First-principles data

Q: What does r2SCAN+rVV10 give for Pm-3m BaZrO3(100) on I4/mmm PbF4(001)?
A: The work of separation (WoS) is 1.01 J/m^2, the smallest cross-interface atomic separation is 2.11 angstrom and the interface dipole Δ is -2.94 eV.

Q: What does r2SCAN+rVV10 with HSE06 band edges give for the 2D heterostructure SnS2/BiOBr (remark: this method failed a lab check: barrier for holes)?
A: The valence band step from SnS2 to BiOBr is -0.557 eV.

Task: estimate the HSE06 with r2SCAN's spin-orbit shift result for the 2D heterostructure SrFI/MoSSe.
Answer: computed band gap E_g of MoSSe 1.94 eV and computed band gap E_g of SrFI 5.42 eV

Q: What does r2SCAN+rVV10 give for MgAu(110) deposited on ZnTe(110)?
A: The smallest cross-interface atomic separation is 2.53 angstrom and the interface dipole Δ is -0.267 eV.

Task: estimate the r2SCAN result for a film of Cr on ZnSe(001).
Answer: interfacial energy 1.85 J/m^2

Task: estimate the r2SCAN+rVV10 with HSE06 band edges result for R-3m KSmS2(10-14) on Fd-3m Ge(110) (remark: 4f levels left out).
Answer: valence band step from Ge to KSmS2 -2.09 eV and conduction band step from Ge to KSmS2 0.329 eV

Q: What does r2SCAN+rVV10 with HSE06 band edges give for a ZnGeO3(0001)/rhombohedral Ga2O3(0001) junction?
A: The valence band step from Ga2O3 to ZnGeO3 is -0.370 eV and the conduction band step from Ga2O3 to ZnGeO3 is -0.542 eV.

Task: estimate the r2SCAN+rVV10 result for Hf(10-11) deposited on NbGa3(101).
Answer: work of separation (WoS) 3.68 J/m^2, smallest cross-interface atomic separation 2.64 angstrom and contact potential across the interface -0.456 eV